| Crystal | Symmetry | Case | Functional | Remark | Result |
|---|---|---|---|---|---|
| 4H-SiC | P63mc | F on C's site next to interstitial F, 4H polytype, charge +1, spin 1/2, on the quasi-cubic site of C, about C1 symmetry, nucleus: C with 4 Si at 1.88 to 1.89 Å, 6.52 Å from the atom with the most spin | r2SCAN on HSE06 geometries | probably depends on the cell's size | ∫(ρ↑ − ρ↓) dV over the atom's Voronoi cell 0.010 electrons |
| monoclinic hafnium oxide | - | hafnium-site chromium, charge -1, spin 3/2, about C1 symmetry, nucleus: Hf with 7 O at 2.04 to 2.27 Å, 3.29 Å from the atom with the most spin | r2SCAN on HSE06 geometries | - | ∫(ρ↑ − ρ↓) dV over the atom's Voronoi cell 0.005 electrons |
| diamond cubic silicon | Fd3̄m | pair made of a substitutional gold impurity and interstitial fluorine, charge 0, spin 1, about Cs symmetry, nucleus: Si with 4 Si at 2.34 to 2.36 Å, 3.73 Å from the atom with the most spin, mean of 2 alike | PBEsol on HSE06 geometries | the ground state is unsure | ∫(ρ↑ − ρ↓) dV over the atom's Voronoi cell 0.040 electrons |
| beta-silicon nitride | P6₃/m | pair made of silicon-site titanium and a nitrogen vacancy, charge -2, spin 1/2, on the N site with 3 Si at a mean 1.74 Å, about Cs symmetry, nucleus: Si with 4 N at 1.67 to 1.75 Å, 3.02 Å from the atom with the most spin | HSE06 | - | ∫(ρ↑ − ρ↓) dV over the atom's Voronoi cell 0.025 electrons; site-projected net spin of s character (PAW sphere) 0.001 electrons; spin-up minus spin-down p occupation in the atom's PAW sphere 0.003 electrons; d-projected spin magnetization within the atom's PAW sphere 0.004 electrons |